Simulation summary

hexagonal close-packed Re, +3% equibiaxial strain in (11-20) by DFT-PBE => (11-20) out-of-plane strain -2.120 %
AgTl4 (space group Im-3m), P = 2 GPa by DFT-PBEsol => volume per atom 28 Å^3/atom
BiO3Ru (space group R3c), +1.2% axial strain in the [0001] direction by DFT-r2SCAN => strain averaged over the two transverse directions -0.254 %
Na4I3Cl (space group Pm-3m) by PET-MAD-S 1.6+D3(BJ) (machine-learned potential) => bulk modulus B0 21 GPa